Relaxed structures from a DFT study of a neutral Sb atom on As's site in clean InAs(110)

They can include metastable forms and reference structures, such as a clean host or a free molecule. Learned potentials proposed many of the starting structures, and made any amorphous part.

A slab (As53H12In54Sb), relaxed in r2SCAN+rVV10 with the first 24 atoms held:
120
Lattice="12.9031 0 0 0 12.1652 0 0 0 32.5" pbc="T T F"
H 0 1.01 6
H 4.301 1.01 6
H 8.602 1.01 6
H 0 7.093 6
H 4.301 7.093 6
H 8.602 7.093 6
H 2.151 3.679 6.18
H 6.452 3.679 6.18
H 10.753 3.679 6.18
H 2.151 9.761 6.18
H 6.452 9.761 6.18
H 10.753 9.761 6.18
In 0 0 7.429
In 4.301 0 7.429
In 8.602 0 7.429
As 2.151 4.562 7.429
As 6.452 4.562 7.429
As 10.753 4.562 7.429
In 0 6.083 7.429
In 4.301 6.083 7.429
In 8.602 6.083 7.429
As 2.151 10.645 7.429
As 6.452 10.645 7.429
As 10.753 10.645 7.429
In 2.151 2.939 9.522
In 6.451 2.938 9.52
In 10.753 2.938 9.52
In 2.151 9.02 9.52
In 6.451 9.02 9.52
In 10.753 9.02 9.52
As 0 1.417 9.616
As 4.301 1.417 9.616
As 8.602 1.417 9.616
As 0 7.499 9.616
As 4.301 7.499 9.616
As 8.602 7.5 9.615
As 2.15 4.446 11.696
As 6.451 4.446 11.693
As 10.753 4.446 11.693
In 0 5.965 11.746
In 4.301 5.965 11.746
In 8.602 5.965 11.744
As 2.151 10.528 11.694
As 6.451 10.529 11.692
As 10.753 10.529 11.692
In 0.001 12.048 11.745
In 4.301 12.048 11.745
In 8.602 12.047 11.745
As 0.001 1.413 13.879
As 4.3 1.413 13.879
As 8.602 1.413 13.878
In 2.15 2.934 13.86
In 6.451 2.932 13.855
In 10.753 2.932 13.855
As 0 7.496 13.88
As 4.301 7.496 13.88
As 8.602 7.496 13.877
In 2.15 9.016 13.857
In 6.451 9.016 13.854
In 10.753 9.016 13.854
As 2.151 4.444 16.027
As 6.45 4.445 16.017
As 10.754 4.446 16.017
In 0.001 5.967 16.019
In 4.3 5.967 16.019
In 8.602 5.964 16.013
As 2.15 10.527 16.022
As 6.45 10.528 16.017
As 10.754 10.528 16.018
In 4.3 12.05 16.018
In 8.602 12.048 16.016
In 0.001 12.05 16.018
As 8.602 7.498 18.148
As 0.002 1.418 18.156
As 4.299 1.417 18.156
As 8.602 1.42 18.15
In 2.151 2.941 18.2
In 6.45 2.938 18.185
In 10.754 2.939 18.185
As 0.001 7.495 18.16
As 4.299 7.495 18.16
In 2.151 9.019 18.191
In 6.45 9.017 18.183
In 10.754 9.017 18.183
In 4.303 5.965 20.292
In 8.602 5.97 20.279
In 12.902 5.965 20.292
As 6.455 10.52 20.346
As 10.75 10.52 20.346
In 0 12.048 20.283
In 4.301 12.048 20.283
In 8.602 12.056 20.279
As 2.151 4.432 20.38
As 6.454 4.433 20.356
As 10.751 4.433 20.357
As 2.151 10.512 20.364
As 4.306 1.424 22.437
As 8.602 1.426 22.438
As 12.898 1.424 22.437
As 4.309 7.518 22.439
As 8.602 7.521 22.428
As 12.894 7.518 22.439
In 2.15 2.944 22.598
In 6.454 2.958 22.58
In 10.75 2.958 22.58
In 2.15 9.036 22.591
In 6.454 9.052 22.568
In 10.749 9.052 22.569
In 8.603 5.549 24.125
In 4.303 11.623 24.147
In 8.602 11.625 24.148
In 12.902 11.623 24.147
In 4.377 5.596 24.192
In 12.828 5.596 24.192
As 6.488 4.257 24.892
As 10.717 4.257 24.892
As 2.151 10.347 24.896
As 6.453 10.34 24.887
As 10.751 10.34 24.887
Sb 2.151 4.22 25.141

A slab (As53H12In54Sb), relaxed in r2SCAN+rVV10 with the first 24 atoms held:
120
Lattice="12.9031 0 0 0 12.1652 0 0 0 32.5" pbc="T T F"
H 0 1.01 6
H 4.301 1.01 6
H 8.602 1.01 6
H 0 7.093 6
H 4.301 7.093 6
H 8.602 7.093 6
H 2.151 3.679 6.18
H 6.452 3.679 6.18
H 10.753 3.679 6.18
H 2.151 9.761 6.18
H 6.452 9.761 6.18
H 10.753 9.761 6.18
In 0 0 7.429
In 4.301 0 7.429
In 8.602 0 7.429
As 2.151 4.562 7.429
As 6.452 4.562 7.429
As 10.753 4.562 7.429
In 0 6.083 7.429
In 4.301 6.083 7.429
In 8.602 6.083 7.429
As 2.151 10.645 7.429
As 6.452 10.645 7.429
As 10.753 10.645 7.429
In 2.151 2.938 9.52
In 6.451 2.938 9.52
In 10.753 2.938 9.52
In 2.15 9.021 9.522
In 6.452 9.021 9.522
In 10.753 9.02 9.52
As 0 1.417 9.615
As 4.301 1.416 9.616
As 8.602 1.417 9.615
As 0 7.499 9.617
As 4.301 7.5 9.615
As 8.602 7.499 9.617
As 2.151 4.445 11.693
As 6.451 4.445 11.693
As 10.753 4.447 11.693
In 0.001 5.965 11.746
In 4.301 5.965 11.743
In 8.601 5.965 11.746
As 2.151 10.529 11.696
As 6.452 10.529 11.696
As 10.753 10.527 11.694
In 0 12.047 11.743
In 4.301 12.048 11.747
In 8.603 12.047 11.744
As 0 1.413 13.876
As 4.301 1.413 13.882
As 8.602 1.413 13.876
In 2.15 2.933 13.856
In 6.452 2.933 13.857
In 10.753 2.934 13.855
As 0.003 7.496 13.88
As 4.301 7.497 13.874
As 8.599 7.496 13.88
In 2.151 9.018 13.86
In 6.451 9.019 13.86
In 10.753 9.01 13.854
As 2.152 4.444 16.021
As 6.45 4.444 16.021
As 10.753 4.456 16.013
In 0.005 5.969 16.021
In 4.301 5.97 16.011
In 8.598 5.969 16.021
As 2.151 10.526 16.029
As 6.451 10.526 16.029
As 10.753 10.52 16.018
In 4.301 12.048 16.02
In 8.606 12.043 16.01
In 12.9 12.043 16.01
As 8.618 1.417 18.14
As 12.887 1.417 18.14
As 4.301 1.414 18.159
In 2.14 2.923 18.181
In 6.462 2.923 18.181
In 10.752 2.958 18.183
As 0.002 7.502 18.16
As 4.301 7.494 18.153
As 8.601 7.501 18.16
In 2.152 9.019 18.201
In 6.45 9.019 18.202
In 10.753 9.02 18.192
In 4.301 5.91 20.246
As 2.133 4.417 20.349
As 6.469 4.417 20.35
In 0.006 5.987 20.3
In 8.596 5.987 20.3
In 4.301 12.051 20.293
In 8.62 12.056 20.269
In 12.886 12.056 20.268
As 10.753 4.459 20.353
As 2.136 10.534 20.364
As 6.467 10.534 20.363
As 10.753 10.501 20.371
As 4.301 1.432 22.44
As 8.619 1.438 22.415
As 12.886 1.438 22.415
As 8.614 7.51 22.478
As 12.891 7.51 22.477
In 2.141 2.943 22.572
In 6.461 2.944 22.571
In 10.752 2.981 22.567
Sb 4.301 7.492 22.557
In 10.752 9.043 22.614
In 2.056 9.134 22.631
In 6.546 9.135 22.631
In 0.009 5.528 24.178
In 8.594 5.528 24.177
In 4.301 11.659 24.183
In 8.624 11.692 24.179
In 12.882 11.692 24.179
In 4.302 5.362 24.33
As 2.087 4.136 24.943
As 6.516 4.136 24.943
As 10.753 4.246 24.896
As 2.122 10.429 24.946
As 6.481 10.429 24.946
As 10.753 10.374 24.911

A slab (As53H12In54Sb), relaxed in r2SCAN+rVV10 with the first 24 atoms held:
120
Lattice="12.9031 0 0 0 12.1652 0 0 0 32.5" pbc="T T F"
H 0 1.01 6
H 4.301 1.01 6
H 8.602 1.01 6
H 0 7.093 6
H 4.301 7.093 6
H 8.602 7.093 6
H 2.151 3.679 6.18
H 6.452 3.679 6.18
H 10.753 3.679 6.18
H 2.151 9.761 6.18
H 6.452 9.761 6.18
H 10.753 9.761 6.18
In 0 0 7.429
In 4.301 0 7.429
In 8.602 0 7.429
As 2.151 4.562 7.429
As 6.452 4.562 7.429
As 10.753 4.562 7.429
In 0 6.083 7.429
In 4.301 6.083 7.429
In 8.602 6.083 7.429
As 2.151 10.645 7.429
As 6.452 10.645 7.429
As 10.753 10.645 7.429
In 2.151 2.935 9.515
In 6.451 2.937 9.52
In 10.754 2.936 9.52
In 2.151 9.022 9.522
In 6.452 9.021 9.52
In 10.752 9.021 9.52
As 0 1.415 9.617
As 4.301 1.414 9.617
As 8.602 1.417 9.617
As 0 7.501 9.616
As 4.301 7.501 9.616
As 8.602 7.498 9.617
As 2.151 4.45 11.679
As 6.448 4.445 11.692
As 10.756 4.445 11.692
In 0 5.968 11.746
In 4.301 5.968 11.746
In 8.602 5.958 11.743
As 2.151 10.528 11.698
As 6.453 10.528 11.695
As 10.752 10.528 11.695
In -0.001 12.047 11.749
In 4.302 12.047 11.749
In 8.602 12.049 11.748
In 2.15 2.936 13.835
As 0.001 1.413 13.883
As 4.3 1.413 13.883
As 8.602 1.425 13.876
In 6.448 2.938 13.858
In 10.757 2.938 13.858
As 0 7.493 13.885
As 4.302 7.493 13.885
As 8.602 7.485 13.878
In 2.15 9.013 13.859
In 6.457 9.008 13.853
In 10.748 9.008 13.853
As 2.151 4.448 15.994
As 6.453 4.448 16.026
As 10.751 4.448 16.026
In 4.305 5.969 16.029
In 8.602 5.974 16.03
In 12.9 5.969 16.029
As 2.15 10.525 16.023
As 6.47 10.528 16.008
As 10.735 10.528 16.009
In 4.313 12.03 16.011
In 12.891 12.03 16.011
In 8.602 12.069 16.016
In 2.151 2.863 18.097
As 4.322 1.385 18.151
As 8.602 1.421 18.167
As 12.883 1.386 18.151
In 6.449 2.942 18.194
In 10.755 2.942 18.194
As 4.318 7.529 18.151
As 8.602 7.507 18.17
As 12.886 7.53 18.151
In 2.151 9.028 18.201
In 6.464 9.048 18.192
In 10.74 9.048 18.192
In 4.398 6.048 20.306
In 8.602 5.967 20.296
In 12.806 6.047 20.306
In 0.005 12.059 20.314
In 4.296 12.059 20.314
In 8.602 12.06 20.303
Sb 2.15 4.411 20.407
As 6.471 4.428 20.373
As 10.733 4.428 20.373
As 2.151 10.52 20.375
As 6.452 10.526 20.381
As 10.753 10.525 20.381
As 4.316 1.395 22.506
As 8.602 1.434 22.462
As 12.888 1.395 22.506
As 4.321 7.54 22.485
As 8.602 7.513 22.451
As 12.883 7.54 22.485
In 6.447 2.959 22.605
In 10.756 2.959 22.605
In 2.15 9.044 22.596
In 6.47 9.061 22.618
In 10.733 9.061 22.618
In 2.15 2.876 22.77
In 8.602 5.548 24.163
In 0.006 5.551 24.175
In 4.296 5.551 24.175
In 4.321 11.585 24.204
In 8.602 11.647 24.188
In 12.884 11.585 24.204
As 6.451 4.269 24.908
As 10.754 4.27 24.908
As 2.151 10.319 24.923
As 6.482 10.33 24.946
As 10.723 10.331 24.946
As 2.151 4.304 25.004

A slab (As53H12In54Sb), relaxed in r2SCAN+rVV10 with the first 24 atoms held:
120
Lattice="12.9031 0 0 0 12.1652 0 0 0 32.5" pbc="T T F"
H 0 1.01 6
H 4.301 1.01 6
H 8.602 1.01 6
H 0 7.093 6
H 4.301 7.093 6
H 8.602 7.093 6
H 2.151 3.679 6.18
H 6.452 3.679 6.18
H 10.753 3.679 6.18
H 2.151 9.761 6.18
H 6.452 9.761 6.18
H 10.753 9.761 6.18
In 0 0 7.429
In 4.301 0 7.429
In 8.602 0 7.429
As 2.151 4.562 7.429
As 6.452 4.562 7.429
As 10.753 4.562 7.429
In 0 6.083 7.429
In 4.301 6.083 7.429
In 8.602 6.083 7.429
As 2.151 10.645 7.429
As 6.452 10.645 7.429
As 10.753 10.645 7.429
In 2.15 2.938 9.521
In 6.452 2.937 9.521
In 10.753 2.939 9.522
In 2.15 9.024 9.523
In 6.453 9.024 9.523
In 10.753 9.016 9.518
As -0.001 1.415 9.617
As 4.301 1.416 9.618
As 8.603 1.415 9.617
As 0.002 7.5 9.616
As 4.301 7.505 9.607
As 8.6 7.5 9.616
As 2.151 4.445 11.695
As 6.451 4.445 11.695
As 10.753 4.458 11.689
In 0.004 5.97 11.748
In 4.301 5.966 11.726
In 8.598 5.97 11.748
As 2.15 10.527 11.7
As 6.452 10.527 11.7
As 10.753 10.517 11.695
In 4.301 12.046 11.749
In 8.608 12.04 11.743
In 12.898 12.04 11.743
In 2.138 2.914 13.847
In 6.464 2.914 13.847
As 4.301 1.411 13.884
As 8.622 1.415 13.869
As 12.884 1.415 13.869
In 10.753 2.956 13.855
As -0.001 7.497 13.887
As 4.301 7.496 13.855
As 8.603 7.497 13.887
In 2.147 9.017 13.868
In 6.455 9.017 13.869
In 10.753 9.021 13.87
In 4.301 5.887 15.926
As 2.129 4.413 16.014
As 6.473 4.413 16.014
As 10.753 4.452 16.033
In 0.003 5.972 16.028
In 8.599 5.972 16.028
As 10.753 10.533 16.036
As 2.131 10.561 16.015
As 6.471 10.561 16.015
In 4.301 12.057 16.033
In 8.618 12.077 16.021
In 12.887 12.077 16.021
As 4.301 1.419 18.176
As 8.606 1.423 18.178
As 12.899 1.423 18.178
In 2.151 2.94 18.211
In 6.451 2.94 18.211
In 10.752 2.95 18.208
Sb 4.301 7.493 18.185
As 8.622 7.496 18.175
As 12.884 7.496 18.175
In 10.753 9.023 18.207
In 2.05 9.108 18.211
In 6.552 9.108 18.211
In 0.004 5.971 20.313
In 8.599 5.971 20.313
In 4.301 12.063 20.315
In 8.619 12.081 20.33
In 12.887 12.081 20.33
As 2.128 4.398 20.413
As 6.474 4.398 20.413
As 10.753 4.438 20.387
In 4.301 5.889 20.437
As 10.753 10.523 20.379
As 2.132 10.553 20.405
As 6.471 10.553 20.405
As 4.301 1.429 22.482
As 8.623 1.426 22.504
As 12.882 1.426 22.504
As 0.001 7.514 22.466
As 4.301 7.509 22.534
As 8.601 7.514 22.466
In 2.136 2.936 22.639
In 6.466 2.936 22.638
In 10.752 2.978 22.625
In 2.148 9.042 22.608
In 6.454 9.042 22.608
In 10.752 9.042 22.599
In 4.301 5.536 24.229
In 0.003 5.555 24.185
In 8.599 5.555 24.185
In 4.301 11.619 24.182
In 8.612 11.608 24.193
In 12.894 11.608 24.193
As 2.14 4.257 24.939
As 6.463 4.257 24.939
As 10.753 4.285 24.933
As 2.151 10.337 24.925
As 6.452 10.337 24.924
As 10.753 10.311 24.929

A slab (As53H12In54Sb), relaxed in r2SCAN+rVV10 with the first 24 atoms held:
120
Lattice="12.9031 0 0 0 12.1652 0 0 0 32.5" pbc="T T F"
H 0 1.01 6
H 4.301 1.01 6
H 8.602 1.01 6
H 0 7.093 6
H 4.301 7.093 6
H 8.602 7.093 6
H 2.151 3.679 6.18
H 6.452 3.679 6.18
H 10.753 3.679 6.18
H 2.151 9.761 6.18
H 6.452 9.761 6.18
H 10.753 9.761 6.18
In 0 0 7.429
In 4.301 0 7.429
In 8.602 0 7.429
As 2.151 4.562 7.429
As 6.452 4.562 7.429
As 10.753 4.562 7.429
In 0 6.083 7.429
In 4.301 6.083 7.429
In 8.602 6.083 7.429
As 2.151 10.645 7.429
As 6.452 10.645 7.429
As 10.753 10.645 7.429
In 2.139 2.923 9.511
In 6.463 2.923 9.511
In 10.753 2.954 9.526
In 2.145 9.024 9.528
In 6.457 9.024 9.528
In 10.753 9.028 9.529
As 4.301 1.416 9.618
As 8.618 1.42 9.61
As 12.887 1.42 9.61
As 4.301 7.504 9.604
As 8.605 7.5 9.62
As 12.901 7.5 9.62
As 2.128 4.416 11.689
As 6.474 4.415 11.689
As 10.753 4.454 11.708
In 4.301 5.887 11.665
As 10.753 10.531 11.71
As 2.131 10.562 11.686
As 6.471 10.562 11.686
In 0.003 5.973 11.754
In 8.599 5.973 11.755
In 4.301 12.056 11.757
In 8.618 12.073 11.75
In 12.887 12.073 11.75
As 4.301 1.414 13.898
As 8.608 1.419 13.902
As 12.898 1.419 13.902
In 2.15 2.934 13.878
In 6.452 2.934 13.878
In 10.753 2.947 13.877
Sb 4.301 7.494 13.915
As 8.622 7.493 13.9
As 12.884 7.493 13.9
In 10.753 9.019 13.877
In 2.049 9.104 13.876
In 6.553 9.105 13.877
As 10.753 4.452 16.048
In 0.004 5.971 16.049
In 8.598 5.971 16.049
As 10.753 10.533 16.045
In 4.301 12.058 16.044
As 2.129 4.411 16.071
As 6.473 4.411 16.071
As 2.13 10.562 16.068
As 6.472 10.562 16.068
In 8.619 12.078 16.062
In 12.887 12.078 16.062
In 4.301 5.885 16.168
As 4.301 1.413 18.193
As 8.622 1.418 18.213
As 12.884 1.418 18.213
In 2.138 2.918 18.243
In 6.464 2.918 18.243
In 10.752 2.961 18.231
As -0.001 7.5 18.188
As 4.301 7.499 18.237
As 8.603 7.5 18.188
In 2.148 9.022 18.219
In 6.454 9.022 18.219
In 10.753 9.025 18.215
In 0.004 5.975 20.326
In 8.598 5.975 20.326
In 4.301 12.047 20.323
In 8.608 12.04 20.333
In 12.897 12.04 20.332
As 2.151 4.435 20.401
As 6.451 4.435 20.401
As 10.753 4.449 20.403
In 4.301 5.974 20.366
As 2.15 10.512 20.397
As 6.452 10.512 20.396
As 10.753 10.5 20.4
As 4.301 1.428 22.476
As 8.604 1.426 22.482
As 12.901 1.426 22.482
As 0.004 7.509 22.488
As 4.301 7.511 22.521
As 8.598 7.509 22.487
In 2.149 2.954 22.62
In 6.453 2.954 22.62
In 10.752 2.957 22.617
In 2.15 9.041 22.626
In 6.451 9.042 22.625
In 10.752 9.031 22.626
In 0.002 5.536 24.191
In 4.301 5.53 24.213
In 8.6 5.536 24.191
In 4.301 11.629 24.188
In 8.604 11.625 24.192
In 12.901 11.625 24.192
As 2.146 4.247 24.937
As 6.456 4.247 24.937
As 10.753 4.256 24.93
As 2.151 10.349 24.934
As 6.452 10.349 24.934
As 10.753 10.341 24.933
